Calculated properties

Formula	Symmetry	Functional	Incompressibility [GPa]	measured
rock-salt lanthanum monosulphide	Fm-3m	MACE-MPA-0 (machine-learned potential)	81	bulk modulus = 83 GPa (fcc)
CuTa4W5	P4/mmm	EAM (force field)	238	-
RbCuF6	R-3	PET-MAD-S 1.6 (machine-learned potential)	17	-
C10H8ClNO2S	P-1	rVV10	12	-
NaLi3PtO4	P1	MACE-MPA-0 (machine-learned potential)	39	-
TiAgZn2	Fm-3m	PBEsol+SOC	123	-
Ni3AuO	Pm-3m	r²SCAN	202	-
TiVIr6	P-6m2	r²SCAN	331	-